At the LAK on r²SCAN geometries level, a Ga atom (bonded to 5 O; 3.65 Å from the defect) at interstitial H (charge -1; as H on metal; nearest metals Ga at 1.7 Å, Zn at 1.8 Å, Zn at 2.1 Å, Zn at 3.3 Å and Ga at 3.7 Å) in amorphous InGaZnO4 of low density (5.53 g/cm³) (remark: such values missed their lab check; a learned potential made the glass; usually not the lowest form at this charge; includes a lasting rearrangement of the glass) shows a ⁷¹Ga NMR quadrupolar coupling parameter C_Q of -25.2 MHz.